Simulation summary

According to BLYP, Ni$_\text{Pt}$ in LaPtPdIn intermetallic (No. 187) (1 out of 8) has a density of states within about 0.4 eV of the Fermi level of 0.505 states/eV per atom.
According to rMS-RPBEl, the calcium silver aluminum sulfide CaAg$_{2}$AlS$_{4}$ (No. 121) has a density of states within about 0.4 eV of the Fermi level of 0.250 states/eV per atom.
According to r2SCAN+rVV10, Ni3In2 (P63/mmc) has a density of states within about 0.4 eV of the Fermi level of 0.560 states/eV per atom.
At the DFT (PBEsol) level, Cu$_\text{Al}^{0}$ (10-fold site) in YbCu$_{4}$Al$_{8}$ intermetallic (No. 71) (periodic cell with 26 atoms) (remark: doubtful: it relaxed to a cell whose proportions differ from the given one's by over 8%) shows a density of states within about 0.4 eV of the Fermi level of 0.671 states/eV per atom.
According to r2SCAN+rVV10, ZrPtSe2Te2 (P-3m1) has a density of states within about 0.4 eV of the Fermi level of 0.288 states/eV per atom.
At the rVV10 level, Zr$_{4}$SnSe$_{5}$Te$_{5}$ (No. 156) shows a density of states within about 0.4 eV of the Fermi level of 0.320 states/eV per atom.
According to r2SCAN+SOC, Pb substituting for Ga (12-fold site) in Sc3PdGa5 (P-62m) (20% Pb) has a density of states within about 0.4 eV of the Fermi level of 0.404 states/eV per atom.
At the DFT (PBEsol) level, a neutral Au vacancy (site 1 of 3) in PtAu3 (Pmm2) (32-atom cell) shows a density of states within about 0.4 eV of the Fermi level of 0.459 states/eV per atom.